Simulation summary

At the DFT-r2SCAN level, ZrGeSi₂O₈ in P3 (8 GPa) shows a change in volume of -16.29 %.

According to DFT-PBEsol, Mn₃Cd₂MgTe₆ in P4/mmm (1 GPa) has a change in volume of -1.817 %.